{"compound": "La6GeTe5", "space_group": "C2/m", "system": "Br_Te center (site 3 of 3), 1 in every 15 substituted", "method": "r2SCAN+SOC", "remark": "doubtful: it includes the strain energy of another functional's geometry", "energy of substitution [eV]": 0.44}
{"compound": "ScIn2N3", "space_group": "Immm", "system": "neutral Sc_In center, vs. pure elements, 30 atoms/cell", "method": "vdW-DF-C09", "remark": "doubtful: it includes the strain energy of another functional's geometry", "E_f [eV]": -4.80}
{"compound": "V3WO8", "space_group": "Immm", "method": "PET-OMat-S (machine-learned potential)", "θ_D from elastic constants [K]": 571.8}
{"compound": "silver gallium telluride (AgGaTe2)", "space_group": "I-42d", "system": "Au_Ag center, 1 in every 8 substituted", "method": "LDA", "remark": "doubtful: it includes the strain energy of another functional's geometry", "energy of substitution [eV]": 0.15}
{"compound": "scandium(III) telluride (Sc2Te3)", "space_group": "R-3c", "system": "(0001)-oriented surface, 9.9 Å thick film", "method": "optPBE-vdW", "ionization potential [eV]": 5.61}
{"compound": "Ti8Si2C3N3", "space_group": "P-3m1", "system": "Zr_Ti center (next to 6 N), with 12.5% zirconium", "method": "HSE06", "near-Fermi-level density of states (DOS, window half-width ≈ 0.4 eV) [states/eV per atom]": 0.237}
{"compound": "MgZn2Al2", "space_group": "I4/mmm", "method": "TM", "remark": "doubtful: it includes the strain energy of another functional's geometry", "enthalpy of formation [eV per atom]": 0.04}
{"compound": "Ta3Au2", "space_group": "I4/mmm", "system": "(001)-oriented surface, 7.6 Å thick film", "method": "PBEsol", "near-Fermi-level density of states (DOS, window half-width ≈ 0.2 eV) [states/eV per atom]": 0.973}
{"compound": "Fe2Co2Al", "space_group": "R-3m", "method": "MACE-MPA-0 (machine-learned potential)", "atomic volume [Å³/atom]": 11.7}
{"compound": "Sc3Co2Pd", "space_group": "P4/mmm", "system": "Zn substituting for Co, 1 in 8", "method": "HSE06", "near-Fermi-level density of states (DOS, window half-width ≈ 0.4 eV) [states/eV per atom]": 0.406, "spin polarization P close to the Fermi level [%]": 22.01, "largest local spin magnetic moment μ_spin [μ_B]": 1.718}
{"compound": "SrY2S3", "space_group": "P-3m1", "system": "(11-20)-oriented surface, 5.9 Å thick film", "method": "PBEsol", "surface formation energy [J m-2]": 1.09}
{"compound": "Ag3Cu", "space_group": "P4/nmm", "system": "(100)-oriented surface, 8.5 Å thick film", "method": "HSE06", "near-Fermi-level density of states (DOS, window half-width ≈ 0.2 eV) [states/eV per atom]": 0.270}
{"compound": "cubic cesium manganese chloride", "system": "neutral H_i center, cell size N_atoms = 30", "method": "r2SCAN+rVV10", "total magnetization of the cell [μ_B]": 1, "largest local spin magnetic moment μ_spin [μ_B]": 4.514}
{"compound": "SnPt3S2Se6", "space_group": "Pm", "system": "sheet, 2L", "method": "HSE06+D3", "energy of cleavage [J m-2]": 0.30}
{"compound": "MnRhCoZn", "space_group": "F-43m", "system": "(110)-oriented surface, 6.1 Å thick film", "method": "LDA", "net spin moment [μB/atom]": 0.92}
{"compound": "Zr5RuCo4", "space_group": "P4/mmm", "method": "MACE-MPA-0 (machine-learned potential)", "atomic volume [Å³/atom]": 16.6}
{"compound": "Mg4Y5Zn", "space_group": "P4/mmm", "system": "Ca_Y center (site 2 of 3), with 5% calcium", "method": "r2SCAN+SOC", "near-Fermi-level density of states (DOS, window half-width ≈ 0.4 eV) [states/eV per atom]": 0.921}
{"compound": "Zr5BSn3", "space_group": "P6_3/mcm", "method": "r2SCAN", "a [Å]": 8.551, "length of lattice vector c [Å]": 5.830}
{"compound": "MoCuAl4", "space_group": "I4/mmm", "system": "neutral V_Cu center, cell size N_atoms = 24", "method": "r2SCAN", "near-Fermi-level density of states (DOS, window half-width ≈ 0.4 eV) [states/eV per atom]": 0.163}
{"compound": "CrPO5", "system": "N_P center in a sheet, 1 in every 4 substituted", "method": "mBEEF", "total magnetization of the cell [μ_B]": 4, "largest local spin magnetic moment μ_spin [μ_B]": 1.152}
{"compound": "IrCu8", "space_group": "I4/mmm", "system": "neutral Ir_Cu center (next to 11 Cu and 1 Ir), supercell size: 27 atoms, chemical potential limit: Ir-rich", "method": "PBEsol", "E_f [eV]": 0.68}
{"compound": "WMnFeAl", "space_group": "F-43m", "method": "BEEF-vdW", "near-Fermi-level density of states (DOS, window half-width ≈ 0.4 eV) [states/eV per atom]": 0.425}
{"compound": "Ti2Al5", "space_group": "I4/mmm", "system": "Ta substituting for Ti, 1 in 10", "method": "PBEsol", "near-Fermi-level density of states (DOS, window half-width ≈ 0.4 eV) [states/eV per atom]": 0.675}
{"compound": "CaIrSn", "system": "(100) film, about 11 Å thick (on the ordered crystal's own axes), with Mg for the outermost Ca", "method": "rMS-RPBEl", "vacuum work function [eV]": 4.09}